compound, symmetry, functional, reflectivity for light of wavelength 450 nm [%], reflectivity for light of wavelength 550 nm [%], reflectivity for light of wavelength 633 nm [%], reflectivity for light of wavelength 650 nm [%]
CaMgAg4In2, R-3m, r²SCAN, 63, 72, 71, 70